DFT results

- ordered Ta0.25Nb0.75As0.25P0.75(010) surface (Cm, no. 8), 8.4 Å slab: DFT-PBEsol density of states within about 0.2 eV of the Fermi level 0.638 states/eV per atom
- CHf2N2Zr(10-10) surface (P-3m1, no. 164), 11.3 Å slab: DFT-r2SCAN density of states within about 0.2 eV of the Fermi level 0.238 states/eV per atom